Calculated properties

Task: estimate the TASK result for SnCaNaK (F4̄3m).
Answer: CBM effective mass 0.38 mₑ

Q: What does r2SCAN give for GaInLa₂O₆ (R3̄)?
A: The enthalpy of formation is -2.9 eV per atom.

Q: What does PET-OMat-S (machine-learned potential) give for SnPt₅ (P6̄2m)?
A: The elastic constant C44 is 30.51 GPa, the Hill-averaged Poisson ratio is 0.425, the speed of sound (longitudinal, polycrystalline) is 3.627 km s⁻¹, the S-wave velocity of the polycrystalline material is 1.311 km s⁻¹ and the Debye temperature from elastic wave velocities is 174.5 K.

Q: What does optB86b-vdW give for Pd₂NiTi (P4/mmm) (at 6 GPa)?
A: The cell volume per atom is 13 A^3/atom.

Task: estimate the r2SCAN result for NbCaBa₂Se₆ (C2/m).
Answer: average first-shell bond length around the Se site 2.574 angstrom

Task: estimate the r2SCAN+rVV10 result for Ga₃In₂NAs₄ (R3m) (+1% biaxial strain in the (0001) plane).
Answer: cell volume per atom 22 A^3/atom

Q: What does PET-OMAD-S+D3(BJ) (machine-learned potential) give for CaZn2PCl3 (Pm) (on the lattice of CaZn2PBr3) (remark: without LO-TO splitting)?
A: The highest Γ-point phonon frequency is 364 cm^-1.

Task: estimate the PET-OMat-S (machine-learned potential) result for PbBaTe₂ (R3̄m).
Answer: wavenumber of the lowest-lying optical phonon at the Brillouin zone centre (negative if imaginary) 41.52 cm^-1

Task: estimate the PBEsol result for Ba2TiCuN (P4/mmm).
Answer: elastic constant C33 210.5 GPa, elastic constant C44 20.99 GPa, Hill-averaged Poisson ratio 0.281, speed of sound (longitudinal, polycrystalline) 3.940 km s⁻¹, S-wave velocity of the polycrystalline material 2.175 km s⁻¹ and Debye temperature from elastic wave velocities 246.2 K

Task: estimate the MACE-MPA-0 (machine-learned potential) result for BiZnP (I2₁2₁2₁).
Answer: cell volume per atom 25 A^3/atom

Q: What does r2SCAN give for Al₂GaN₃ (Immm) (-1.6% uniaxial strain along [010])?
A: The cell volume per atom is 9 A^3/atom.

Task: estimate the HSE06 result for Cu₂Nb (I4/mmm) (remark: doubtful: it includes the strain energy of another functional's geometry).
Answer: enthalpy of formation 0.1 eV per atom

Q: What does SevenNet-l3i5 (machine-learned potential) give for CaTi2Ir2 (I4/mmm) (at 7.5 GPa)?
A: The wavenumber of the lowest-lying optical phonon at the Brillouin zone centre (negative if imaginary) is 72.78 cm^-1.

Task: estimate the SG4 result for AlInS₂ (C2/c).
Answer: theoretical bandgap 0.2 eV

Q: What does HSE06@PBE give for HgZn3S4 (P-4m2)?
A: The theoretical bandgap is 2.3 eV.

Q: What does BEEF-vdW give for MoCo (P4/mmm)?
A: The cell volume per atom is 13 A^3/atom.